Relaxed structures from a DFT study of interstitial O near the interface of amorphous Al2O3 on amorphous SiO2

They can include metastable forms and reference structures, such as a clean host or a free molecule. Learned potentials proposed many of the starting structures, and made any amorphous part.

A periodic cell (Al52O149Si35), relaxed in r2SCAN:
236
Lattice="11 0 0 0 11 0 0 0 24.3453" pbc="T T T"
Al 2.376 8.291 0.043
Al 5.294 1.02 0.136
Al 2.408 2.798 0.068
O 2.843 6.421 0.127
O 0.943 1.862 0.281
Si 7.086 7.394 0.254
Si 8.903 5.158 0.392
O 4.175 8.7 0.378
O 4.002 2.185 0.526
Al 6.012 4.772 0.59
O 2.332 10.248 0.598
Al 0.814 0.135 0.746
Al 10.467 2.784 0.865
O 9.384 1.504 1.149
O 7.683 4.334 1.137
O 6.039 6.51 1.194
Al 9.831 7.782 1.204
O 8.059 8.293 1.244
O 9.524 6.054 1.632
Al 3.796 10.008 1.598
O 5.091 0.206 1.737
O 3.129 4.473 1.659
O 1.826 7.904 1.705
O 2.248 3.3 1.905
Al 2.37 6.199 1.957
O 5.535 3.99 2.079
Al 4.115 3.018 2.207
O 10.779 3.491 2.459
O 0.621 10.812 2.503
Al 8.496 1.234 2.565
O 10.489 8.536 2.591
Al 7.387 9.087 2.818
O 7.463 10.825 2.751
Al 5.4 6.785 2.934
Al 1.262 9.121 2.86
Al 7.13 4.081 3.005
Al 10.261 5.163 2.976
O 1.125 5.454 3.015
O 5.779 8.468 2.958
Al 5.905 0.872 3.249
O 7.116 2.243 3.172
O 3.656 6.486 3.246
O 3.053 9.835 3.178
O 4.388 2.006 3.629
Al 1.202 3.613 3.598
O 8.726 4.365 3.742
Al 0.31 0.741 3.939
O 9.626 1.319 3.947
O 6.348 5.613 3.923
O 1.587 1.905 4.069
O 8.364 8.426 4.097
O 10.091 6.302 4.293
Al 10.17 8.02 4.325
O 2.722 4.026 4.472
O 0.97 8.502 4.506
Al 3.871 10.236 4.677
O 5.54 10.838 4.672
Al 3.016 5.731 4.794
Al 3.179 2.29 5.017
O 10.919 3.495 5.234
Al 9.437 2.457 5.29
Al 9.108 5.25 5.352
O 0.259 10.803 5.466
O 3.034 0.482 5.626
O 3.546 8.776 5.632
O 4.404 5.666 5.821
Al 6.205 5.95 5.751
Al 7.871 8.242 5.808
O 7.974 6.416 6.02
Al 1.855 8.3 5.975
O 8.476 3.682 6.12
O 1.994 6.565 6.147
O 7.972 10.076 6.116
Al 6.49 0.052 6.215
O 6.081 7.745 6.154
O 9.823 8.355 6.185
Al 9.687 10.479 6.42
Al 1.613 0.118 6.586
O 9.612 1.321 6.635
O 6.611 1.69 6.592
O 3.57 2.924 6.7
O 10.312 5.534 6.703
Al 4.717 8.532 6.91
Al 10.994 3.979 6.954
O 6.132 4.592 7.01
Al 7.165 3.184 7.155
Al 4.369 4.53 7.269
O 5.591 10.014 7.257
O 1.678 9.489 7.368
O 1.571 4.226 7.628
Al 9.838 6.958 7.61
O 1.292 1.452 7.673
Al 1.865 5.936 7.882
Al 2.53 2.796 8.23
O 10.076 10.556 8.162
Al 10.535 1.359 8.299
O 10.177 3.157 8.334
O 3.581 5.875 8.333
O 0.478 6.984 8.459
O 8.771 8.153 8.519
O 3.999 8.764 8.546
O 8.742 5.728 8.746
O 7.405 3.313 8.957
O 4.287 3.623 8.979
Al 2.425 9.384 9.026
Al 5.704 9.632 9.002
Al 8.926 9.749 9.215
Al 9.024 4.079 9.322
O 7.313 10.419 9.322
Al 7.759 7.024 9.408
O 6.23 7.939 9.621
O 5.048 0.143 9.717
Al 5.87 3.665 9.829
O 1.942 2.732 9.919
O 2.419 10.865 9.972
Al 3.751 5.333 10.121
O 1.765 5.455 10.114
O 10.838 1.072 10.154
Al 0.686 6.886 10.237
O 1.903 8.211 10.319
O 5.646 5.304 10.393
Al 6.667 0.669 10.516
Al 1.583 1.252 10.809
O 9.541 9.894 10.815
O 8.297 1.244 10.925
O 9.809 4.168 10.879
O 5.929 2.422 11.102
O 7.794 6.763 11.139
O 4.013 6.866 11.125
Al 4.027 10.84 11.112
Si 9.664 0.442 11.186
Al 1.523 3.971 11.247
Al 5.873 6.986 11.221
O 10.332 7.273 11.184
Si 2.947 7.986 11.627
O 3.327 4.162 11.667
O 3.71 9.327 11.87
O 5.816 10.934 11.943
O 3.082 0.983 12.075
Si 9.068 7.091 12.148
O 0.956 2.391 12.183
O 7.61 3.995 12.222
Si 9.193 4.303 12.376
Si 6.45 2.98 12.596
O 0.914 4.994 12.558
O 10.211 0.635 12.696
O 2.017 7.399 12.791
O 6.027 7.786 12.784
O 9.275 5.763 13.042
O 8.598 8.264 13.151
Si 10.802 2.022 13.306
O 5.32 3.888 13.318
Si 3.712 4.036 13.266
O 9.748 3.211 13.398
Si 6.106 0.261 13.502
O 6.868 1.71 13.511
Si 1.646 5.996 13.557
Si 3.248 1.113 13.709
Si 7.097 8.428 13.798
O 3.124 2.701 13.999
O 3.073 5.314 14.032
O 6.912 10.034 14.123
O 4.665 0.512 14.19
O 2.146 0.217 14.466
O 0.171 1.754 14.847
O 0.678 6.396 14.765
O 7.037 7.732 15.257
Si 1.058 0.634 15.597
O 0.223 10.375 16.123
Si 10.979 6.512 16.199
O 9.792 5.428 16.432
O 10.342 7.987 16.425
O 1.81 1.292 16.841
Si 6.855 7.834 16.852
O 5.387 7.274 17.244
Si 10.681 9.338 17.242
O 1.132 6.268 17.294
O 7.074 9.409 17.314
O 8.155 1.178 17.608
O 7.79 6.717 17.558
O 1.706 3.724 17.696
Si 8.836 5.511 17.749
O 3.205 8.329 17.931
O 8.194 4.004 17.956
O 9.436 9.964 18.039
Si 7.955 10.579 18.078
Si 1.854 2.197 18.157
Si 1.85 5.224 18.274
O 3.405 5.687 18.298
Si 4.21 7.108 18.306
O 0.715 8.993 18.42
Si 8.004 2.511 18.594
O 3.287 1.976 18.882
O 9.746 6.055 18.982
Si 2.193 8.974 19.007
O 0.738 1.678 19.241
O 6.51 2.276 19.218
O 2.606 10.481 19.326
O 7.282 10.762 19.556
O 1.094 5.202 19.717
O 9.038 2.416 19.867
O 4.717 7.268 19.856
Si 3.32 0.765 19.961
O 4.829 0.387 20.245
Si 6.328 0.946 20.151
Si 10.652 5.719 20.282
O 2.312 8.058 20.34
Si 0.79 1.395 20.857
O 9.681 4.701 21.077
Si 3.647 7.484 21.067
O 2.381 1.224 21.233
Si 9.569 3.127 21.241
O 10.959 0.133 21.404
O 10.98 6.82 21.379
O 0.082 2.645 21.584
O 6.624 1.357 21.655
O 3.371 6.132 21.894
O 4.253 8.597 22.075
O 9.882 8.955 22.09
O 8.578 2.808 22.474
Si 10.983 7.864 22.597
Si 10.044 10.473 22.588
O 8.614 0.193 22.769
Si 7.686 1.508 22.845
O 1.48 8.368 22.925
O 2.427 4.072 23.299
Si 3.403 5.354 23.316
Si 5.016 9.145 23.361
O 5.079 10.724 23.377
O 6.431 8.357 23.518
O 4.929 4.887 23.634
O 7.961 6.212 23.871
O 10.438 7.329 24.025
O 10.711 10.379 24.047
O 6.816 1.761 24.182
O 10.032 4.178 24.23

A periodic cell (Al52O149Si35), relaxed in r2SCAN:
236
Lattice="11 0 0 0 11 0 0 0 24.3453" pbc="T T T"
O 3.769 1.86 0.044
Al 2.332 8.48 0.025
O 0.843 1.932 0.198
O 2.856 6.449 0.22
Si 7.056 7.388 0.283
O 4.142 8.841 0.311
Si 8.803 5.165 0.498
O 2.254 10.351 0.579
Al 0.705 0.226 0.725
Al 5.86 4.774 0.712
Al 10.411 2.805 0.843
O 9.373 1.508 1.213
O 5.991 6.549 1.236
Al 9.807 7.784 1.224
O 8.033 8.321 1.246
O 7.56 4.399 1.267
O 5.315 3.214 1.427
Al 3.738 10.12 1.557
O 4.934 0.484 1.688
O 2.595 3.304 1.7
O 9.503 6.067 1.689
O 1.871 8.106 1.711
Al 3.944 2.212 1.932
Al 2.389 6.45 1.949
O 10.892 3.505 2.403
O 5.401 4.268 2.504
O 0.545 10.927 2.506
Al 8.464 1.294 2.624
O 10.496 8.56 2.589
O 7.383 10.892 2.729
O 1.21 5.486 2.765
Al 7.383 9.14 2.825
O 5.759 8.552 2.941
Al 1.219 9.275 2.874
Al 10.361 5.156 2.975
Al 5.418 6.859 2.969
Al 1.553 3.645 3.105
Al 7.183 4.167 3.129
O 7.107 2.327 3.249
O 3.666 6.512 3.225
O 3.046 9.996 3.163
Al 5.91 0.957 3.32
O 4.332 1.924 3.653
O 8.815 4.425 3.736
O 1.638 1.997 3.923
Al 0.281 0.918 3.951
O 9.552 1.353 4.021
O 6.414 5.737 3.975
O 8.372 8.425 4.078
O 10.255 6.285 4.325
Al 10.198 8.019 4.324
O 2.685 4.108 4.43
O 0.981 8.595 4.501
Al 3.858 10.364 4.684
O 5.562 10.865 4.701
Al 3.052 5.76 4.802
Al 3.125 2.386 4.998
Al 9.187 5.222 5.366
Al 9.378 2.384 5.462
O 10.859 3.292 5.461
O 0.235 10.926 5.476
O 2.988 0.571 5.643
O 3.575 8.853 5.594
O 4.434 5.706 5.826
Al 6.248 5.982 5.809
Al 7.901 8.255 5.805
O 8.048 6.431 6.031
Al 1.889 8.365 5.952
O 8.368 3.694 6.083
O 2.018 6.625 6.122
O 7.978 10.073 6.114
Al 6.513 0.073 6.245
O 6.119 7.764 6.183
O 9.844 8.38 6.173
Al 9.699 10.445 6.462
Al 1.587 0.178 6.607
O 6.559 1.716 6.62
O 3.534 3.003 6.688
O 10.336 5.497 6.745
O 9.468 1.247 6.791
Al 4.732 8.575 6.886
Al 10.998 3.931 7.054
O 6.123 4.651 7.079
Al 7.119 3.209 7.191
Al 4.354 4.573 7.29
O 1.693 9.529 7.348
O 5.609 10.035 7.275
Al 9.817 6.927 7.622
O 1.265 1.483 7.722
O 1.564 4.26 7.7
Al 1.848 5.977 7.84
O 10.145 10.485 8.203
Al 2.53 2.83 8.261
O 3.551 5.897 8.346
Al 10.508 1.329 8.362
O 10.137 3.13 8.405
O 0.47 6.995 8.464
O 8.765 8.138 8.523
O 3.999 8.771 8.52
O 8.726 5.713 8.764
O 7.37 3.314 8.991
O 4.263 3.629 8.987
Al 2.429 9.401 9.014
Al 5.72 9.627 9.011
Al 8.948 9.726 9.245
O 7.335 10.411 9.333
Al 8.991 4.068 9.37
Al 7.75 7.017 9.423
O 6.226 7.939 9.638
O 5.065 0.137 9.725
O 1.932 2.748 9.947
Al 5.834 3.664 9.861
O 2.432 10.877 9.967
Al 3.717 5.358 10.143
O 10.837 1.047 10.197
O 1.76 5.475 10.185
Al 0.685 6.901 10.244
O 1.899 8.233 10.314
O 5.62 5.307 10.415
Al 6.677 0.662 10.529
Al 1.589 1.258 10.82
O 8.3 1.246 10.943
O 9.792 4.178 10.915
O 9.525 9.884 10.859
O 5.92 2.417 11.129
O 4.008 6.893 11.13
Al 4.031 10.844 11.111
Si 9.656 0.431 11.229
O 7.787 6.759 11.155
Al 5.863 6.985 11.239
O 10.325 7.27 11.193
Al 1.518 3.976 11.283
Si 2.934 8.004 11.631
O 3.329 4.167 11.691
O 3.688 9.347 11.892
O 5.823 10.92 11.953
O 3.103 1.014 12.053
O 0.947 2.383 12.202
Si 9.062 7.094 12.163
O 7.599 3.994 12.256
Si 9.181 4.309 12.412
Si 6.444 2.97 12.623
O 0.912 4.966 12.62
O 10.19 0.641 12.741
O 2.003 7.392 12.78
O 6.018 7.774 12.808
O 9.267 5.773 13.069
O 8.587 8.268 13.163
Si 10.796 2.031 13.33
Si 3.711 4.036 13.288
O 9.737 3.216 13.43
O 5.316 3.874 13.351
Si 6.095 0.249 13.516
O 6.862 1.694 13.531
Si 1.658 5.997 13.576
Si 3.239 1.116 13.69
Si 7.088 8.417 13.821
O 3.111 2.699 14.009
O 3.09 5.325 14.051
O 4.647 0.507 14.188
O 6.888 10.019 14.152
O 2.108 0.198 14.38
O 0.714 6.422 14.793
O 0.188 1.782 14.869
O 7.047 7.712 15.277
Si 1.076 0.628 15.557
O 0.203 10.407 16.107
Si 0.016 6.509 16.225
O 9.81 5.445 16.435
O 10.403 7.99 16.464
O 1.935 1.256 16.752
Si 6.864 7.803 16.874
Si 10.697 9.37 17.241
O 1.146 6.201 17.325
O 5.415 7.183 17.258
O 7.055 9.385 17.332
O 8.17 1.155 17.559
O 7.836 6.729 17.595
O 1.606 3.633 17.728
Si 8.869 5.505 17.76
O 3.14 8.112 17.831
O 8.223 3.996 17.911
O 9.428 9.942 18.036
Si 1.856 2.096 18.109
Si 7.951 10.567 18.063
Si 1.85 5.131 18.286
O 3.43 5.524 18.273
Si 4.202 6.966 18.271
O 0.763 9.111 18.411
Si 8.033 2.501 18.531
O 3.263 1.964 18.903
Si 2.265 8.937 18.897
O 9.774 5.995 19.021
O 0.739 1.4 19.093
O 6.525 2.293 19.128
O 2.934 10.379 19.051
O 7.283 10.787 19.539
O 1.137 5.17 19.748
O 9.07 2.392 19.802
O 4.666 7.199 19.826
Si 3.37 0.673 19.881
Si 6.363 1.006 20.118
O 4.871 0.475 20.326
Si 10.687 5.653 20.32
O 2.31 8.123 20.3
Si 0.77 1.213 20.725
Si 3.624 7.519 21.036
O 2.322 0.892 21.12
O 9.731 4.612 21.11
Si 9.7 3.026 21.173
O 10.771 0.12 21.343
O 0.263 2.609 21.342
O 0.019 6.735 21.439
O 6.742 1.52 21.571
O 3.327 6.228 21.938
O 4.267 8.654 21.995
O 9.881 8.867 22.087
O 8.903 2.533 22.483
Si 0.004 7.819 22.617
Si 9.958 10.396 22.561
Si 7.765 1.431 22.799
O 8.464 10.978 22.76
O 1.495 8.387 22.89
O 2.353 4.194 23.281
Si 3.366 5.431 23.34
Si 5.054 9.134 23.288
O 5.325 10.675 23.265
O 6.391 8.249 23.482
O 4.88 4.975 23.679
O 7.957 6.226 23.928
O 10.669 10.402 24.002
O 6.875 1.771 24.098
O 10.512 7.35 24.085
Al 5.317 1.061 24.235
Al 2.33 2.849 24.306
O 9.876 4.179 24.267

A periodic cell (Al52O149Si35, charge -1, net moment 1 μB), relaxed in r2SCAN:
236
Lattice="11 0 0 0 11 0 0 0 24.3453" pbc="T T T"
Al 5.381 1.218 0.133
Al 2.468 2.61 0.096
Al 2.125 8.746 0.092
O 3.476 1.165 0.153
O 0.82 1.984 0.239
O 3.857 9.242 0.204
Si 6.966 7.425 0.294
O 3 6.076 0.383
Si 8.742 5.221 0.483
Al 5.818 4.605 0.716
O 5.186 2.893 0.812
Al 10.436 2.916 0.806
O 1.695 10.323 0.826
Al 0.169 0.379 0.863
O 5.973 6.54 1.22
Al 9.755 7.803 1.187
O 7.995 8.341 1.243
O 9.57 1.46 1.267
O 7.546 4.408 1.278
Al 3.45 10.737 1.324
O 5.133 0.33 1.731
O 2.699 3.34 1.741
O 9.493 6.083 1.675
O 1.846 8.027 1.677
Al 2.43 6.434 1.984
Al 4.322 3.168 2.366
O 10.909 3.577 2.369
O 5.336 4.598 2.507
O 10.485 8.618 2.494
Al 8.499 1.294 2.629
O 0.305 0.025 2.661
Al 1.229 9.427 2.69
Al 7.386 9.11 2.839
O 7.479 10.87 2.79
O 1.234 5.502 2.875
Al 10.377 5.216 2.979
Al 5.453 6.574 2.982
O 2.982 10.223 3.014
O 7.09 2.363 3.092
Al 1.571 3.662 3.097
Al 7.188 4.218 3.146
O 5.876 8.3 3.113
Al 5.919 0.928 3.227
O 3.664 6.557 3.294
O 4.476 2.073 3.727
O 8.857 4.429 3.75
O 1.644 2.059 3.964
Al 0.233 1.039 4.067
O 9.481 1.448 4.087
O 8.422 8.474 4.096
O 6.588 5.707 4.165
O 10.207 6.378 4.303
Al 10.237 8.125 4.256
O 2.831 4.116 4.358
O 0.996 8.713 4.392
Al 3.824 10.405 4.542
O 5.545 10.874 4.645
Al 3.072 5.793 4.802
Al 3.161 2.397 5.013
Al 9.151 5.31 5.346
Al 9.329 2.416 5.544
O 10.887 3.184 5.536
O 3.568 8.91 5.501
O 0.221 0.008 5.552
O 3.012 0.597 5.614
Al 7.931 8.327 5.807
Al 1.878 8.425 5.847
O 4.441 5.747 5.866
Al 6.271 6.041 5.906
O 8.37 3.78 6.128
O 2.008 6.678 6.073
O 7.97 10.126 6.128
Al 6.493 0.126 6.184
O 8.127 6.535 6.198
O 6.141 7.822 6.215
O 9.888 8.472 6.166
O 6.572 1.781 6.545
Al 9.703 10.465 6.49
Al 1.621 0.211 6.609
O 3.522 3.042 6.708
O 10.369 5.506 6.693
Al 4.722 8.67 6.804
O 9.411 1.269 6.87
Al 10.985 3.938 7.071
Al 7.106 3.251 7.205
O 6.118 4.707 7.167
Al 4.338 4.614 7.316
O 1.719 9.543 7.308
O 5.59 10.119 7.251
Al 9.762 6.925 7.56
O 1.549 4.293 7.711
O 1.286 1.491 7.758
Al 1.813 6.02 7.768
O 10.161 10.494 8.233
Al 2.512 2.862 8.276
Al 10.511 1.337 8.38
O 10.15 3.146 8.441
O 3.493 5.915 8.361
O 0.437 6.988 8.449
O 8.772 8.144 8.533
O 4.014 8.787 8.469
O 8.733 5.708 8.784
O 7.363 3.308 9.01
O 4.242 3.656 9.012
Al 2.436 9.398 8.977
Al 5.722 9.632 8.973
Al 8.954 9.73 9.251
O 7.336 10.411 9.329
Al 8.988 4.068 9.394
Al 7.758 7.024 9.429
O 6.23 7.947 9.647
O 5.065 0.13 9.724
Al 5.823 3.674 9.875
O 1.918 2.763 9.968
O 2.429 10.867 9.959
Al 3.684 5.362 10.149
O 10.832 1.048 10.222
Al 0.663 6.901 10.221
O 1.733 5.479 10.256
O 1.895 8.231 10.288
O 5.609 5.311 10.434
Al 6.673 0.65 10.529
Al 1.588 1.257 10.817
O 9.787 4.167 10.945
O 9.511 9.881 10.877
O 8.29 1.241 10.96
O 5.912 2.415 11.136
O 4 6.901 11.121
Al 4.021 10.831 11.098
Si 9.648 0.428 11.246
O 7.787 6.763 11.165
Al 5.856 6.989 11.238
O 10.329 7.267 11.219
Al 1.504 3.977 11.319
Si 2.915 8.001 11.615
O 3.324 4.163 11.711
O 3.663 9.345 11.897
O 3.108 1.017 12.038
O 5.818 10.904 11.953
O 0.943 2.365 12.222
Si 9.059 7.088 12.179
O 7.595 3.982 12.284
Si 9.176 4.298 12.439
Si 6.438 2.954 12.632
O 0.913 4.929 12.694
O 10.172 0.634 12.762
O 1.996 7.376 12.77
O 6.008 7.75 12.827
O 9.262 5.765 13.087
O 8.572 8.246 13.198
Si 3.71 4.029 13.301
Si 10.792 2.019 13.35
O 5.313 3.853 13.371
Si 6.081 0.23 13.516
O 6.852 1.674 13.538
O 9.733 3.205 13.458
Si 1.674 5.994 13.597
Si 3.228 1.109 13.675
Si 7.069 8.395 13.848
O 3.103 2.688 14.015
O 3.112 5.328 14.068
O 4.631 0.494 14.183
O 6.865 10.001 14.165
O 2.088 0.181 14.34
O 0.764 6.453 14.829
O 0.185 1.763 14.89
O 7.008 7.708 15.317
Si 1.093 0.607 15.552
O 0.229 10.396 16.137
Si 0.082 6.501 16.27
O 9.88 5.431 16.46
O 10.466 7.975 16.537
O 2.009 1.229 16.708
Si 6.894 7.785 16.926
Si 10.747 9.369 17.294
O 1.21 6.161 17.36
O 5.476 7.149 17.387
O 7.103 9.365 17.381
O 8.212 1.133 17.548
O 7.908 6.715 17.594
O 1.675 3.591 17.715
Si 8.926 5.483 17.778
O 8.279 3.974 17.898
O 3.172 8.029 17.894
Si 1.925 2.049 18.081
O 9.472 9.933 18.086
Si 7.993 10.562 18.101
Si 1.904 5.075 18.315
O 3.485 5.459 18.334
Si 4.243 6.91 18.378
O 0.831 9.135 18.449
Si 8.075 2.481 18.519
O 3.324 1.905 18.881
Si 2.323 8.895 18.947
O 0.799 1.339 19.036
O 6.555 2.303 19.089
O 9.81 5.946 19.062
O 3.064 10.309 19.051
O 7.322 10.827 19.565
O 9.102 2.346 19.792
O 1.162 5.081 19.761
Si 3.437 0.626 19.878
O 4.661 7.14 19.939
Si 6.403 1.059 20.137
O 4.93 0.493 20.36
Si 10.721 5.565 20.355
O 2.32 8.095 20.355
Si 0.818 1.15 20.671
O 2.356 0.814 21.084
O 9.755 4.523 21.134
O 10.793 0.061 21.238
Si 9.757 2.931 21.176
Si 3.624 7.518 21.154
O 0.334 2.557 21.277
O 0.084 6.621 21.488
O 6.775 1.681 21.559
O 4.276 8.747 21.987
O 9.944 8.796 21.962
O 3.301 6.239 22.076
Si 9.91 10.336 22.409
O 8.371 10.828 22.403
O 9.048 2.336 22.496
Si 0.026 7.775 22.599
Si 7.804 1.305 22.734
O 1.497 8.374 22.903
O 2.752 3.87 23.291
Si 4.954 9.347 23.311
O 5.367 10.879 23.256
Si 3.515 5.291 23.392
O 5.116 5.052 23.546
O 6.227 8.387 23.625
O 7.936 6.315 23.922
O 10.446 10.481 23.908
O 10.484 7.374 24.06
O 7.114 1.5 24.158
O 9.783 4.213 24.217

A periodic cell (Al52O149Si35, net moment 2 μB), relaxed in r2SCAN:
236
Lattice="11 0 0 0 11 0 0 0 24.3453" pbc="T T T"
Al 5.34 0.952 0.083
Al 2.478 2.854 0.053
Si 7.208 7.446 0.17
O 1.003 1.915 0.287
Si 8.864 5.17 0.34
O 4.194 8.661 0.287
O 4.048 2.107 0.386
Al 5.868 4.912 0.625
O 2.434 10.306 0.564
Al 0.919 0.18 0.742
Al 10.509 2.799 0.772
O 7.603 4.388 1.035
O 6.225 6.592 1.143
O 9.431 1.557 1.211
Al 9.885 7.788 1.184
O 8.154 8.384 1.166
O 9.508 6.07 1.578
O 1.926 8.038 1.632
Al 3.881 9.919 1.612
O 5.12 0.2 1.721
O 2.574 3.513 1.735
Al 2.336 6.323 1.67
O 5.503 3.87 1.974
O 3.979 5.912 2.015
Al 4.147 2.837 2.091
O 10.87 3.524 2.373
O 0.648 10.829 2.495
Al 8.5 1.242 2.601
O 10.571 8.476 2.595
O 1.121 5.494 2.664
O 5.747 8.516 2.83
Al 7.397 9.067 2.759
O 7.488 10.817 2.777
Al 7.074 4.089 2.928
Al 10.277 5.165 2.888
Al 5.237 6.828 2.882
Al 1.31 9.142 2.887
O 7.118 2.251 3.171
Al 1.512 3.683 3.158
O 3.073 9.876 3.183
Al 5.919 0.854 3.255
O 4.378 1.983 3.621
O 8.717 4.448 3.606
O 3.569 6.954 3.788
Al 0.343 0.824 3.912
O 1.61 2.023 3.933
O 6.243 5.58 3.861
O 9.632 1.336 3.967
O 8.384 8.346 4.023
O 10.233 6.215 4.292
Al 10.207 7.969 4.312
O 2.675 4.152 4.436
O 0.982 8.521 4.542
Al 3.854 10.297 4.691
O 5.543 10.836 4.687
Al 3.136 2.369 4.98
Al 3.008 5.78 4.985
Al 9.158 5.138 5.324
Al 9.421 2.339 5.411
O 10.812 3.396 5.39
O 0.251 10.869 5.458
O 2.978 0.552 5.595
Al 6.203 5.894 5.714
Al 7.872 8.174 5.736
O 3.55 8.861 5.685
O 4.415 5.637 5.941
O 7.982 6.341 5.888
O 8.351 3.606 5.995
Al 1.879 8.329 6.01
O 6.096 7.7 6.126
O 7.986 10.014 6.056
Al 6.516 0.006 6.219
O 9.818 8.303 6.167
O 1.997 6.609 6.296
Al 9.694 10.402 6.439
Al 1.597 0.146 6.591
O 9.512 1.219 6.74
O 6.577 1.629 6.657
O 3.524 2.963 6.68
O 10.269 5.492 6.732
Al 4.748 8.51 6.904
Al 10.993 3.955 7.024
O 6.153 4.572 7.049
Al 7.141 3.139 7.162
Al 4.396 4.5 7.34
O 5.653 9.958 7.279
O 1.669 9.524 7.384
Al 9.835 6.93 7.631
O 1.266 1.457 7.7
O 1.557 4.234 7.695
Al 1.871 5.928 8.015
Al 2.524 2.791 8.243
O 10.115 10.471 8.187
Al 10.512 1.309 8.335
O 10.133 3.115 8.36
O 3.598 5.826 8.423
O 0.441 6.97 8.51
O 8.763 8.118 8.533
O 4.001 8.749 8.538
O 8.705 5.693 8.75
O 7.394 3.271 8.975
O 4.302 3.536 8.98
Al 2.438 9.395 9.027
Al 5.717 9.6 9.021
Al 8.943 9.706 9.246
Al 8.995 4.051 9.345
Al 7.742 6.995 9.418
O 7.33 10.377 9.363
O 6.216 7.905 9.642
O 5.062 0.112 9.732
Al 5.863 3.628 9.846
O 1.929 2.737 9.936
O 2.433 10.87 9.982
O 1.75 5.474 10.137
O 10.836 1.046 10.178
Al 3.754 5.329 10.192
Al 0.673 6.909 10.279
O 1.913 8.217 10.324
O 5.631 5.266 10.434
Al 6.675 0.642 10.536
Al 1.585 1.25 10.822
O 9.551 9.873 10.848
O 9.793 4.169 10.896
O 8.299 1.224 10.953
O 5.923 2.4 11.129
Al 4.031 10.839 11.126
Si 9.664 0.42 11.217
O 7.788 6.746 11.154
O 4.017 6.865 11.17
O 10.322 7.278 11.219
Al 1.497 3.968 11.257
Al 5.876 6.967 11.251
Si 2.945 7.992 11.644
O 3.306 4.163 11.685
O 3.701 9.333 11.899
O 5.812 10.926 11.967
O 3.084 0.99 12.082
O 0.944 2.39 12.192
O 7.593 3.991 12.239
Si 9.055 7.088 12.169
Si 9.174 4.303 12.392
Si 6.435 2.974 12.616
O 0.893 4.992 12.568
O 10.211 0.629 12.725
O 1.993 7.397 12.787
O 6.034 7.779 12.809
O 9.253 5.761 13.066
O 8.598 8.282 13.147
Si 10.793 2.026 13.319
O 5.301 3.887 13.331
Si 3.694 4.036 13.286
O 9.731 3.207 13.408
Si 6.095 0.261 13.525
O 6.854 1.71 13.54
Si 1.623 5.998 13.564
Si 3.238 1.114 13.718
Si 7.107 8.435 13.811
O 3.108 2.701 14.014
O 3.048 5.317 14.045
O 6.902 10.035 14.148
O 4.652 0.512 14.207
O 2.127 0.22 14.461
O 0.646 6.409 14.761
O 0.173 1.784 14.86
O 7.109 7.734 15.265
Si 1.052 0.653 15.598
O 0.199 10.406 16.116
Si 10.948 6.54 16.195
O 9.758 5.464 16.443
O 10.316 8.017 16.413
O 1.82 1.307 16.835
Si 6.865 7.856 16.849
O 5.378 7.294 17.146
Si 10.663 9.365 17.232
O 1.104 6.3 17.285
O 7.062 9.434 17.313
O 8.145 1.204 17.607
O 7.773 6.753 17.611
O 1.689 3.752 17.663
Si 8.821 5.541 17.774
O 3.195 8.352 17.842
O 8.175 4.034 17.963
O 9.425 9.988 18.04
Si 1.852 2.23 18.139
Si 7.945 10.604 18.077
Si 1.846 5.251 18.241
O 3.401 5.711 18.223
Si 4.204 7.132 18.211
O 0.711 9.02 18.394
Si 7.995 2.538 18.594
O 3.283 2.024 18.871
Si 2.207 9.008 18.936
O 9.747 6.065 19.004
O 0.73 1.72 19.22
O 6.504 2.3 19.223
O 2.629 10.518 19.232
O 7.279 10.785 19.557
O 1.119 5.234 19.699
O 4.744 7.297 19.747
Si 3.32 0.787 19.922
O 9.036 2.45 19.86
Si 6.322 0.967 20.149
O 4.824 0.407 20.224
Si 10.686 5.744 20.287
O 2.347 8.093 20.264
Si 0.785 1.373 20.823
Si 3.68 7.487 20.964
O 9.761 4.705 21.101
O 2.373 1.208 21.195
Si 9.572 3.138 21.242
O 10.98 0.066 21.302
O 0.018 6.86 21.374
O 0.049 2.571 21.613
O 6.614 1.371 21.656
O 3.357 6.107 21.723
O 4.305 8.543 22.011
O 9.851 8.961 22.158
O 8.544 2.858 22.456
Si 0.032 7.921 22.578
Si 10.089 10.5 22.552
O 8.68 0.253 22.703
Si 7.702 1.522 22.822
O 1.498 8.575 22.791
O 2.438 4.047 23.191
Si 3.315 5.393 23.174
Si 5.067 9.107 23.292
O 5.124 10.682 23.305
O 6.508 8.382 23.436
O 4.83 5.034 23.634
O 8.124 6.312 23.764
O 10.787 10.505 24.003
O 10.654 7.401 24.063
O 6.889 1.669 24.198
O 10.011 4.19 24.202
O 2.571 6.457 24.213
Al 2.369 8.442 24.274
